Calculated properties

Ca2MgMoN4 (P21/c)
functional: a learned potential, on a structure that the potential relaxed and DFT didn't
volume after relaxation with a machine-learning interatomic potential instead of DFT: 13.29 Å³ per atom
MLIP formation energy (MLIP-relaxed structure, no DFT relaxation): -0.983 eV per atom
machine-learned force field energy above the hull of competing phases (MLFF-optimised geometry, not optimised by DFT): -21 meV per atom

Sc4O4(OH)3F (Cm), wavelength: 1064
functional: crystal optics for second-harmonic generation (r2SCAN's bands, shifted to HSE06's gap)
SHG walk-off angle (best PM direction, 1064 nm fundamental): 1.4 deg
birefringence value (Δn) at λ = 1064 nm: 0.089
minimum phase-matchable second-harmonic wavelength λSH: 291 nm

ThOsC2 (Amm2)
functional: r2SCAN+rVV10
ρ: 12.73 g cm⁻³
energy above the convex hull of competing phases: 117 meV per atom
cohesive energy per atom: 7.78 eV per atom
density of states at the Fermi level: 0.218 per eV per atom

Li2Ga3 (R-3m, No. 166)
functional: r2SCAN meta-GGA
ΔHf: -0.2 eV per atom